Computed values

Within r2SCAN+rVV10, RbScPo2 (space group R-3m) is found to have a distance to the next valence band of 0.00 eV.